Simulation summary

At the r2SCAN level, platinum contact on GaN, Pt(311)/GaN(10$\bar{1}$0), with sulfur on the nitrogen site at the interface (sheet concentration of 2.02×10¹⁴ atoms/cm²) (remark: a lone dopant may differ; an idealized interface; this method failed its lab check on Si and Ge) shows a Schottky barrier height for electrons of 0.92 eV and a hole barrier height of 1.44 eV.

At the r²SCAN+rVV10 with HSE06 band edges level, C15 HfMo$_{2}$(110) on tetragonal CuInS$_{2}$(110) (remark: this method failed a lab check: a barrier's change between two metals on one substrate) shows a barrier height Φ$_{Bn}$ of 0.17 eV and a barrier height Φ$_{Bp}$ of 1.02 eV.

When IrO2 on SiC (4H) is measured, the Schottky barrier for electrons is 1.64 eV (298 K, as-deposited contact, zero-bias apparent barrier, I-V). According to r²SCAN with HSE06 band edges, the IrO$_{2}$/6H-SiC(0001) metal-semiconductor junction (remark: this method failed its lab check) has a barrier height Φ$_{Bn}$ of 1.75 eV and a barrier height Φ$_{Bp}$ of 1.16 eV.

At the r²SCAN+rVV10 with HSE06 band edges level, AlB2-type ThNi$_{2}$(0001) on tetragonal LaOF(101) (remark: this method failed a lab check: a barrier's change between two metals on one substrate) shows a barrier height Φ$_{Bn}$ of 3.23 eV and a barrier height Φ$_{Bp}$ of 3.17 eV.

At the r²SCAN+rVV10 with HSE06 band edges level, P63/mmc AuSn(0001) on Pmc21 AlGaN2(100) [wurtzite (11-20)] (remark: this method failed a lab check: a barrier's change between two metals on one substrate) shows a barrier height Φ$_{Bn}$ of 1.79 eV and a barrier height Φ$_{Bp}$ of 2.60 eV.

According to r²SCAN+rVV10 with HSE06 band edges, the 1L-MoTe$_{2}$/NiSi$_{2}$(111) interface (remark: this method failed a lab check: a barrier's change between two contacts, against spectra) has a barrier height Φ$_{Bn}$ of 0.581 eV and a barrier height Φ$_{Bp}$ of 0.795 eV.

At the r²SCAN+rVV10 with HSE06 band edges level, P4/mmm TiAl(101) on P63/mmc MoTe2(0001) (remark: this method failed a lab check: a barrier's change between two metals on one substrate) shows a barrier height Φ$_{Bn}$ of 0.34 eV and a barrier height Φ$_{Bp}$ of 0.87 eV.

At the r²SCAN+rVV10 with HSE06 band edges level, P6/mmm TaB2(10-11) on I-42d CuGaTe2(110) (remark: this method failed a lab check: a barrier's change between two metals on one substrate) shows a barrier height Φ$_{Bn}$ of 0.65 eV and a barrier height Φ$_{Bp}$ of 0.55 eV.